r²SCAN with half a core hole gives an O atom (of a hydroxyl; neighbours Ga at 1.90 Å (which has 4 O), In at 2.17 Å (5 O); H at 0.981 Å; 0.98 Å from the defect) at interstitial H (charge +1; as a hydroxyl; nearest metals Ga at 2.5 Å, Ga at 2.6 Å, In at 2.6 Å, Ga at 2.9 Å and Zn at 3.1 Å) in amorphous InGaZnO4 (remark: such values missed their lab check; a learned potential made the glass) a shift of the onset of the O K-edge absorption (relative to the same atom without the defect) of 2.96 eV and a shift of the centroid of the O K-edge absorption (relative to the same atom without the defect) of 1.60 eV.